Calculated properties

GaInSeTe in Fmmm | PET-MAD-S 1.6 (machine-learned potential) | atomic volume 28.8 Å³ per atom
InAg2 in P6_3/mmc | RPBE | calculated E_gap 0.00 eV